Calculated properties

[r2SCAN] cubic CuPdMgSi [No. 216]: formation energy per atom = -0.34 eV/atom
[r2SCAN] monoclinic SnAg₂BaS₂Se₂ [No. 5], +1% biaxial strain in the (001) plane: cell volume per atom = 27.3 Å^3/atom
[PBEsol] tetragonal In₄CuNi [No. 123], at 6 GPa (remark: without LO-TO splitting): highest Γ-point phonon frequency = 223 cm⁻¹
[PBEsol] monoclinic Sn₄Ca₄Sr₃Ba [No. 6] (remark: doubtful: the gap is so narrow that the bands may be inverted): electron effective mass = 0.17 m₀
[optB88-vdW] tetragonal CuWTi [No. 107] (remark: without LO-TO splitting): highest Γ-point phonon frequency = 242 cm⁻¹
[PBEsol] trigonal Sn₃Ge₈Si [No. 156]: lowest zone-centre optic mode frequency (negative when imaginary) = 31.62 cm⁻¹
[MS1] rhombohedral Hf₃S [No. 167]: N(E) within ~0.2 eV of EF = 0.604 states/eV per atom
[r2SCAN] Rb4HCl2Br [P2/m], -0.5% uniaxial strain along [100]: lowest zone-centre optic mode frequency (negative when imaginary) = 36.20 cm⁻¹
[LDA+SOC] tetragonal RuMo₃ [No. 123], on the lattice of Ta3Ru: N(E) within ~0.2 eV of EF = 1.312 states/eV per atom, average Fermi velocity = 2.984 10⁵ m/s
[MS-B86bl] orthorhombic InAgAuPd [No. 47]: N(E) within ~0.2 eV of EF = 0.410 states/eV per atom, average Fermi velocity = 7.500 10⁵ m/s
[LAK] Fr2MoOI5 [I4mm], -1.5% uniaxial strain along [110] (remark: not the ground state): computed Eg = 1.16 eV
[PBEsol] GaAl3P3Sb [Amm2]: B0 = 76 GPa